Au₂HgGeS₄ [I4̄2m] | r2SCAN | calculated band gap 0.00 eV
Cr₃GaC₂ [P6₃/mmc], +1% strain along the [112̄0] axis, no transverse cell relaxation | HSEsol | net moment 1.03 μB/atom
Ca₂Sc₃O₆ [C2/m] | PBEsol | energy of formation -3.29 eV/atom
KTlI₂ [R3̄m], P = 2 GPa | N12 | hole mass (harmonic mean over directions) 0.830 m_e
FeCo₂Ni [I4̄m2], under biaxial strain of +1.6% in the (001) plane | LDA | orbital moment of the most magnetic element 0.055 μB | energy relative to the unstrained cell 3.943 meV/atom | mean in-plane stress, positive in tension 4.056 GPa
V₅CdC₂ [Immm] | r2SCAN | volume 11.9 Å³/atom
PbCu₃InS₄ [Ama2], fixed BaCu₃InS₄ cell | PBEsol | calculated band gap 0.69 eV
KAgCl₃ [R3̄c], under biaxial strain of -1.6% in the (0001) plane | r2SCAN | strain normal to the (0001) plane 2.099 %
MgRhSi₂ [P2₁/m] | HSEsol | calculated band gap 0.00 eV
Pd4Si [P4/nmm] | PBEsol | volume 14.9 Å³/atom
Cr₃Ir [Pm3̄n] | LDA (remark: doubtful: it includes the strain energy of another functional's geometry) | energy of formation -0.06 eV/atom
TaCoNi [Cmcm] | LDA | density of states within about 0.2 eV of the Fermi level 0.745 states/eV per atom